crystal; system; functional; remark; mean barium–ligand distance [Å]; shortest Ba bond length [Å]; effective coordination number (ECoN) of Ba; maximum atomic displacement of Ba relative to its ideal position [Å]; mean titanium–ligand distance [Å]; shortest Ti bond length [Å]
perovskite-structured BaTiO₃; (110) film at -2% biaxial strain, space group Amm2; r²SCAN+rVV10; not checked against measurements; 2.802; 2.765; 11.9; 0.09; 1.951; 1.867